At the r2SCAN level, a Be atom occupying a Hf lattice site in monoclinic hafnium dioxide (P2$_{1}$/c, #14) (remark: this charge state isn't settled) shows a Be site-projected magnetic moment inside the PAW augmentation sphere, defect charge +1 of -0.01 Bohr magnetons.